When LuRhIn5 (P4/mmm) is calculated with r²SCAN, the average Bader volume per Lu atom is 16.5 Å3, the average Bader volume per Rh atom is 21.2 Å3 and the average Bader volume per In atom is 23.7 Å3. When Ba2YF8 (C2/m) is calculated with r²SCAN, the average Bader volume per Ba atom is 22.0 Å3, the average Bader volume per Y atom is 12.3 Å3 and the average Bader volume per F atom is 13.8 Å3. We ran r²SCAN on Rb2(O2)F6 (P1) and found that its average Bader volume per Rb atom is 26.1 Å3, its average Bader volume per O atom is 10.5 Å3 and its average Bader volume per F atom is 15.9 Å3. We ran r2SCAN+rVV10 on K2Sn3I8 (C2/m) and found that its average Bader volume per K atom is 23.0 Å3, its average Bader volume per Sn atom is 25.2 Å3 and its average Bader volume per I atom is 53.2 Å3. We ran r²SCAN on MgRuAl (I4mm) and found that its average Bader volume per Mg atom is 5.6 Å3, its average Bader volume per Ru atom is 29.8 Å3 and its average Bader volume per Al atom is 10.7 Å3. When PdNbSi (Pnma) is calculated with r²SCAN, the average Bader volume per Nb atom is 14.4 Å3, the average Bader volume per Pd atom is 17.0 Å3 and the average Bader volume per Si atom is 13.8 Å3. We ran r2SCAN+rVV10 on C₂₈H₁₆Cu₂FeN₁₂ (P1̄) and found that its average Bader volume per Fe atom is 7.6 Å3, its average Bader volume per Cu atom is 13.1 Å3, its average Bader volume per C atom is 10.6 Å3, its average Bader volume per N atom is 17.4 Å3 and its average Bader volume per H atom is 6.1 Å3. When Y3IrCu3 (C2/m) is calculated with r²SCAN, the average Bader volume per Y atom is 16.8 Å3, the average Bader volume per Ir atom is 26.4 Å3 and the average Bader volume per Cu atom is 21.8 Å3. When Sr2NiPuO6 (P21/c) is calculated with r2SCAN+U, the average Bader volume per Sr atom is 16.2 Å3, the average Bader volume per Ni atom is 8.6 Å3, the average Bader volume per Pu atom is 13.4 Å3 and the average Bader volume per O atom is 13.1 Å3. We ran r2SCAN+U+rVV10 on CrAg₅Br₈ (Cmmm) and found that its average Bader volume per Ag atom is 19.9 Å3, its average Bader volume per Cr atom is 10.3 Å3 and its average Bader volume per Br atom is 31.2 Å3. When Al₂La₆Ge (P6̄2m) is calculated with r²SCAN, the average Bader volume per La atom is 29.6 Å3, the average Bader volume per Al atom is 37.0 Å3 and the average Bader volume per Ge atom is 34.4 Å3. When RhRuNiNb (Pmmm) is calculated with r²SCAN, the average Bader volume per Nb atom is 12.0 Å3, the average Bader volume per Ni atom is 11.7 Å3, the average Bader volume per Ru atom is 15.5 Å3 and the average Bader volume per Rh atom is 15.7 Å3. When FeP2O7 (P21) is calculated with r2SCAN+U, the average Bader volume per Fe atom is 7.4 Å3, the average Bader volume per P atom is 2.8 Å3 and the average Bader volume per O atom is 16.4 Å3. We ran r²SCAN on La6Ir3In (P21/m) and found that its average Bader volume per La atom is 26.5 Å3, its average Bader volume per Ir atom is 35.5 Å3 and its average Bader volume per In atom is 43.9 Å3. We ran r²SCAN on EuSrSi₂N₄ (I4̄) and found that its average Bader volume per Sr atom is 16.1 Å3, its average Bader volume per Eu atom is 17.8 Å3, its average Bader volume per Si atom is 3.3 Å3 and its average Bader volume per N atom is 15.9 Å3. We ran r²SCAN on Sr2Rh3IrSn4 (P-4m2) and found that its average Bader volume per Sr atom is 18.7 Å3, its average Bader volume per Rh atom is 23.8 Å3, its average Bader volume per Ir atom is 25.5 Å3 and its average Bader volume per Sn atom is 21.8 Å3. We ran r²SCAN on Ga₁₁AuBa (C2/m) and found that its average Bader volume per Ba atom is 26.3 Å3, its average Bader volume per Au atom is 22.9 Å3 and its average Bader volume per Ga atom is 18.9 Å3. When HgBa₂F₈ (Immm) is calculated with r²SCAN, the average Bader volume per Ba atom is 22.3 Å3, the average Bader volume per Hg atom is 14.6 Å3 and the average Bader volume per F atom is 13.5 Å3. When Mg₃Cs₂GeAs₄ (C222) is calculated with r2SCAN+rVV10, the average Bader volume per Cs atom is 38.0 Å3, the average Bader volume per Mg atom is 6.8 Å3, the average Bader volume per Ge atom is 19.6 Å3 and the average Bader volume per As atom is 41.8 Å3. When ZnRu₃Y₃ (Cmcm) is calculated with r²SCAN, the average Bader volume per Y atom is 16.3 Å3, the average Bader volume per Ru atom is 25.9 Å3 and the average Bader volume per Zn atom is 18.0 Å3. When La₅P₄O (I4) is calculated with r2SCAN+rVV10, the average Bader volume per La atom is 22.5 Å3, the average Bader volume per P atom is 31.7 Å3 and the average Bader volume per O atom is 18.6 Å3. When Mn₆NbZr₅ (Immm) is calculated with r²SCAN, the average Bader volume per Zr atom is 17.5 Å3, the average Bader volume per Nb atom is 18.1 Å3 and the average Bader volume per Mn atom is 19.4 Å3. We ran r2SCAN+rVV10 on GaAuTe₂ (P1) and found that its average Bader volume per Au atom is 27.4 Å3, its average Bader volume per Ga atom is 17.1 Å3 and its average Bader volume per Te atom is 38.2 Å3. We ran r²SCAN on Ta₃B₂S (P6₃/mmc) and found that its average Bader volume per Ta atom is 12.5 Å3, its average Bader volume per B atom is 12.1 Å3 and its average Bader volume per S atom is 18.5 Å3.